Simulation summary

When SrCu(SO3)2 (C2/c) is calculated with r2SCAN meta-GGA, the formation enthalpy is -1.7 eV/atom.